Calculations on Ag1 Cl2 Li1 (R$\bar{3}$m, rhombohedral) (-0.8% strain applied along the [1$\bar{1}$00] axis) with SevenNet-l3i5 (machine-learned potential) yield an average volume per atom of 19.8 Å³ per atom.
With DFT (PBEsol), we obtain for Ga2 Zr3 (P4/mbm, tetragonal) ((001) plane strained biaxially by +1.5%, remaining dimensions unchanged) a calculated band-gap energy of 0.00 eV.